DFT-HSE06 gives a pair made of a vanadium atom occupying a Si lattice site and a F atom occupying a C lattice site in 4H-silicon carbide [P6_3mc] (4H polytype, charge +1, spin 3/2, on the hexagonal site of C and the quasi-cubic site of Si, about C1 symmetry, nucleus: Si with 4 C at 1.86 to 1.89 Å, 3.12 Å from the atom with the most spin) (remark: this charge is never the stable one; a state with opposed spins is lower; the ground state is unsure; the isotropic part lacks core polarization) a weakest principal silicon-29 hyperfine coupling of -11.5 MHz, an intermediate-magnitude principal value of the ²⁹Si hyperfine tensor of -11.5 MHz and a ²⁹Si principal hyperfine coupling constant of largest magnitude of -13.3 MHz.
DFT-HSE06 gives the H–Ag complex (H_i–Ag_Si) in diamond cubic silicon [Fd-3m] (charge 0, spin 1, about C3v symmetry, nucleus: Si with 4 Si at 2.34 to 2.36 Å, 5.81 Å from the atom with the most spin, mean of 3 alike) (remark: not fully relaxed; the isotropic part lacks core polarization) a weakest principal silicon-29 hyperfine coupling of -2.95 MHz, an intermediate-magnitude principal value of the ²⁹Si hyperfine tensor of -3.10 MHz and a ²⁹Si principal hyperfine coupling constant of largest magnitude of -5.09 MHz.